1. LiPd (Fd-3m): DFT-r2SCAN computed energy gap 0.00 eV
2. B2 LuRh: r²SCAN+rVV10, from the optical spectrum ħω_p (Drude) 5.05 eV
3. Li$_{4}$OsH$_{6}$ (R$\bar{3}$c): r²SCAN+rVV10 formation enthalpy -0.47 eV per atom
4. CeS2 (Fm-3m): DFT-r2SCAN formation enthalpy -2.02 eV per atom; vs experiment: CeS2 (phase not stated): formation enthalpy -2.225 eV/atom (298 K)
5. K2ZnI4 (P21): DFT-r2SCAN formation enthalpy -1.29 eV per atom
6. SrMg$_{3}$Tl (P4/nmm): r²SCAN, for the best-conducting or the mean polarisation energy ħω_pl of the lowest plasma resonance (highest-conductivity or mean polarisation) 10.25 eV
7. α-NaAlO$_{2}$: DFT-r2SCAN static k value 8.0
8. Ba2Pd2Ge (Fdd2): DFT-r2SCAN net spin moment 0.00 μ_B/atom